tetragonal Nb4N3 (I4/mmm), migration of the nickel interstitial / DFT (r2SCAN) / QTAIM charge of Ni in the ground-state configuration -1.21 e / Ni magnetic moment in the lowest-energy configuration 0 μ_B / defect relaxation volume in the ground state 10.2 Å3 / minimum Ni-Nb distance in the ground state 2.27 Å
TaB2 (P6/mmm), Ni on Ta's site / DFT (r2SCAN) / Bader charge on Ni 0.27 e / local magnetic moment on Ni 0 μ_B / V_rel -0.5 Å3 / d_min(Ni-B) 2.05 Å